Computed values

1. K2La2BiSb [Pmm2], 2:2 superlattice: GGA-PBEsol mean nearest-neighbour (NN) distance of antimony for a coordination number of 9 3.459 Å